Formula, Symmetry, Case, Method, Remark, E_surf [J/m^2]
K2ZrGe2O7, C2/c, (113) surface plane, r²SCAN, -, 1.09
Cu4MnSe4, I-42m, (103) surface plane, r²SCAN, -, 0.44
CaMg2P2, P-3m1, (01-11) surface plane, r²SCAN+rVV10, -, 0.78
Ca3V2O8, C2/m, (310) surface plane, r²SCAN, -, 0.72
ordered CdTe0.2Se0.8, P3m1, (11-20) surface plane, r²SCAN, -, 0.28
Th2NiP2, P63/mmc, "(11-28) surface, no spin", r²SCAN, -, 1.56
KZn2(HPO4)(PO4), P-1, (101) surface plane, r²SCAN, -, 0.43
Mg2RuO4, P4122, (110) surface, r²SCAN, -, 1.42
Mg2BiN, Imma, (100) surface, r²SCAN+rVV10, -, 0.80
Al11O15N, Cm, (110) surface plane, r²SCAN+rVV10, -, 1.96
B2 MnZn, -, (110) surface plane, r²SCAN, -, 1.49
HfZr5N6, P63/mcm, (11-22) surface plane, r²SCAN, -, 2.15
Na6Be8O11, P-1, (11-3) surface, r²SCAN, may be polar, 0.84
Mn2FeSn3, Cmmm, (041) surface plane, r²SCAN, -, 1.10
MnIr4, I4/m, (231) surface, r²SCAN, -, 2.62
wurtzite HgSe, -, (10-12) surface plane, r²SCAN+rVV10, -, 0.35
POBr2F, Pnma, (201) surface, r²SCAN+rVV10, -, 0.10
Ti8N5, P-4m2, (100) surface plane, r²SCAN, -, 1.80
HfNiGa, P-62m, "(20-21) surface plane, no spin", r²SCAN, -, 2.14
Li3BP2O8, P-1, (1-10) surface plane, r²SCAN, -, 0.57
Ti4Ni4Ge7, I4/mmm, "(310) surface plane, no spin", r²SCAN, -, 1.60
Sr2CaO3, Fddd, (103) surface plane, r²SCAN, -, 0.65
TaAu2, P6/mmm, (20-21) surface plane, r²SCAN, -, 1.80
β-Y2Si2O7, C2/m, (111) surface, r²SCAN, -, 1.34